{"formula": "Y₄RuIr₃", "sg": "I4/mmm", "xc": "r²SCAN", "minimum yttrium–iridium bond distance d_min [Å]": 2.95, "minimum yttrium–ruthenium bond distance d_min [Å]": 2.95}
{"formula": "Pt₆ZnBi", "sg": "P4/mmm", "xc": "r²SCAN", "Pt–Pt nearest-neighbor distance [Å]": 2.74, "minimum platinum–zinc bond distance d_min [Å]": 2.74, "minimum platinum–bismuth bond distance d_min [Å]": 2.83}
{"formula": "CsYTiSe₄", "sg": "P2₁/m", "xc": "r2SCAN+rVV10", "minimum titanium–selenium bond distance d_min [Å]": 2.33, "minimum yttrium–selenium bond distance d_min [Å]": 2.89, "minimum cesium–selenium bond distance d_min [Å]": 3.46}
{"formula": "AlUTiO₆", "sg": "P-31c", "xc": "r2SCAN+U", "minimum aluminum–oxygen bond distance d_min [Å]": 1.90, "minimum titanium–oxygen bond distance d_min [Å]": 1.96, "minimum uranium–oxygen bond distance d_min [Å]": 2.18}
{"formula": "CePtSbH", "sg": "P3m1", "xc": "r²SCAN", "minimum platinum–hydrogen bond distance d_min [Å]": 1.70, "minimum cerium–hydrogen bond distance d_min [Å]": 2.64, "minimum platinum–antimony bond distance d_min [Å]": 2.67}
{"formula": "PdCuAu2", "sg": "P4/mmm", "xc": "r²SCAN", "minimum copper–gold bond distance d_min [Å]": 2.66, "minimum palladium–gold bond distance d_min [Å]": 2.81}
{"formula": "La₉InGe₃S₂₁", "sg": "R3", "xc": "r²SCAN", "minimum germanium–sulfur bond distance d_min [Å]": 2.18, "minimum indium–sulfur bond distance d_min [Å]": 2.63, "minimum lanthanum–sulfur bond distance d_min [Å]": 2.83}
{"formula": "Hf₂Ir₃Pt₃", "sg": "Pmmm", "xc": "r²SCAN", "minimum hafnium–iridium bond distance d_min [Å]": 2.77, "minimum iridium–platinum bond distance d_min [Å]": 2.78, "Pt–Pt nearest-neighbor distance [Å]": 2.80}
{"formula": "Ra₂MgF₆", "sg": "I4/mmm", "xc": "r²SCAN", "minimum magnesium–fluorine bond distance d_min [Å]": 1.92, "minimum radium–fluorine bond distance d_min [Å]": 2.67}
{"formula": "Ba₈Rh₃Pt", "sg": "R-3m", "xc": "r2SCAN+rVV10", "minimum barium–rhodium bond distance d_min [Å]": 3.03, "minimum barium–platinum bond distance d_min [Å]": 3.10}
{"formula": "Rb2SrCl6", "sg": "C2/m", "xc": "r2SCAN+rVV10", "Cl–Cl nearest-neighbor distance [Å]": 2.07, "minimum strontium–chlorine bond distance d_min [Å]": 2.86, "minimum rubidium–chlorine bond distance d_min [Å]": 3.18}
{"formula": "MgFePdPt", "sg": "F-43m", "xc": "r²SCAN", "minimum iron–palladium bond distance d_min [Å]": 2.68, "minimum magnesium–palladium bond distance d_min [Å]": 2.68, "minimum magnesium–platinum bond distance d_min [Å]": 2.68}
{"formula": "Ni5(SeO3)4Br2", "sg": "P-1", "xc": "r2SCAN+U", "minimum selenium–oxygen bond distance d_min [Å]": 1.70, "minimum nickel–oxygen bond distance d_min [Å]": 2.01, "minimum nickel–bromine bond distance d_min [Å]": 2.67}
{"formula": "Na3Li3CdI8", "sg": "R-3m", "xc": "r2SCAN+rVV10", "minimum lithium–iodine bond distance d_min [Å]": 3.01, "minimum cadmium–iodine bond distance d_min [Å]": 3.02, "minimum sodium–iodine bond distance d_min [Å]": 3.16}
{"formula": "Ge₁₁Si₁₈As₃", "sg": "P1", "xc": "r²SCAN", "Si–Si nearest-neighbor distance [Å]": 2.31, "minimum silicon–arsenic bond distance d_min [Å]": 2.35, "minimum germanium–silicon bond distance d_min [Å]": 2.37}
{"formula": "Sc₄Pd₂Ga", "sg": "R-3m", "xc": "r²SCAN", "minimum scandium–palladium bond distance d_min [Å]": 2.76, "minimum scandium–gallium bond distance d_min [Å]": 2.89}
{"formula": "C₈H₉I₃O₂Te", "sg": "P-1", "xc": "r2SCAN+rVV10", "minimum carbon–hydrogen bond distance d_min [Å]": 1.08, "minimum carbon–oxygen bond distance d_min [Å]": 1.34, "C–C nearest-neighbor distance [Å]": 1.39, "minimum carbon–tellurium bond distance d_min [Å]": 2.10, "minimum tellurium–iodine bond distance d_min [Å]": 2.82, "I–I nearest-neighbor distance [Å]": 3.10}
{"formula": "V3Mo3Sn2", "sg": "R32", "xc": "r²SCAN", "minimum vanadium–molybdenum bond distance d_min [Å]": 2.50, "minimum vanadium–tin bond distance d_min [Å]": 2.76}
{"formula": "C₂₃H₂₉O₄P", "sg": "P1", "xc": "r2SCAN+rVV10", "minimum carbon–hydrogen bond distance d_min [Å]": 1.08, "minimum carbon–oxygen bond distance d_min [Å]": 1.21, "C–C nearest-neighbor distance [Å]": 1.39, "minimum phosphorus–oxygen bond distance d_min [Å]": 1.48}
{"formula": "KPbMnCl₅", "sg": "C2/c", "xc": "r2SCAN+U+rVV10", "minimum manganese–chlorine bond distance d_min [Å]": 2.36, "minimum lead–chlorine bond distance d_min [Å]": 2.79, "minimum potassium–chlorine bond distance d_min [Å]": 3.04}
{"formula": "Bi₂CuS₃", "sg": "P-1", "xc": "r2SCAN+rVV10", "minimum copper–sulfur bond distance d_min [Å]": 2.20, "minimum bismuth–sulfur bond distance d_min [Å]": 2.64}
{"formula": "Rb₃La₂BiSe₆", "sg": "C2/m", "xc": "r2SCAN+rVV10", "minimum bismuth–selenium bond distance d_min [Å]": 2.98, "minimum lanthanum–selenium bond distance d_min [Å]": 3.02, "minimum rubidium–selenium bond distance d_min [Å]": 3.43}
{"formula": "KAg₂AsSe₃S", "sg": "Cm", "xc": "r2SCAN+rVV10", "minimum arsenic–sulfur bond distance d_min [Å]": 2.19, "minimum arsenic–selenium bond distance d_min [Å]": 2.34, "minimum silver–sulfur bond distance d_min [Å]": 2.55, "minimum potassium–sulfur bond distance d_min [Å]": 3.19}
{"formula": "SrCaCuAs₂", "sg": "Cmc2₁", "xc": "r²SCAN", "minimum copper–arsenic bond distance d_min [Å]": 2.45, "minimum calcium–arsenic bond distance d_min [Å]": 2.89, "minimum strontium–arsenic bond distance d_min [Å]": 3.10}
{"formula": "Ni₁₁Ge₂Se₄", "sg": "P4mm", "xc": "r2SCAN+rVV10", "minimum nickel–selenium bond distance d_min [Å]": 2.27, "minimum nickel–germanium bond distance d_min [Å]": 2.47, "Ni–Ni nearest-neighbor distance [Å]": 2.48}
{"formula": "ordered Cs₀.₇₅K₀.₂₅S", "sg": "Immm", "xc": "r2SCAN+rVV10", "S–S nearest-neighbor distance [Å]": 2.11, "minimum potassium–sulfur bond distance d_min [Å]": 3.06, "minimum cesium–sulfur bond distance d_min [Å]": 3.46}
{"formula": "V₈Cr₂Co", "sg": "C2/m", "xc": "r²SCAN", "minimum vanadium–chromium bond distance d_min [Å]": 2.48, "V–V nearest-neighbor distance [Å]": 2.50, "minimum vanadium–cobalt bond distance d_min [Å]": 2.52}
{"formula": "AuAlTe₂", "sg": "I-42m", "xc": "r2SCAN+rVV10", "minimum gold–tellurium bond distance d_min [Å]": 2.56, "minimum aluminum–tellurium bond distance d_min [Å]": 2.70}
{"formula": "La₄CoTe", "sg": "C2/c", "xc": "r²SCAN", "minimum lanthanum–cobalt bond distance d_min [Å]": 2.54, "minimum lanthanum–tellurium bond distance d_min [Å]": 3.32}
{"formula": "CaSc₄Ag₅", "sg": "P4/mmm", "xc": "r²SCAN", "minimum scandium–silver bond distance d_min [Å]": 2.90, "minimum calcium–silver bond distance d_min [Å]": 3.22}
{"formula": "Cs₂Mg(SCN)₄·2H₂O", "sg": "C2/c", "xc": "r2SCAN+rVV10", "minimum oxygen–hydrogen bond distance d_min [Å]": 0.97, "minimum carbon–nitrogen bond distance d_min [Å]": 1.18, "minimum carbon–sulfur bond distance d_min [Å]": 1.62, "minimum magnesium–nitrogen bond distance d_min [Å]": 2.11, "minimum cesium–oxygen bond distance d_min [Å]": 3.31}
{"formula": "C8H12Cl4N4Sn", "sg": "P21/c", "xc": "r2SCAN+rVV10", "minimum nitrogen–hydrogen bond distance d_min [Å]": 1.02, "minimum carbon–hydrogen bond distance d_min [Å]": 1.08, "minimum carbon–nitrogen bond distance d_min [Å]": 1.32, "minimum carbon–chlorine bond distance d_min [Å]": 1.69, "minimum tin–carbon bond distance d_min [Å]": 2.13, "minimum hydrogen–chlorine bond distance d_min [Å]": 2.50}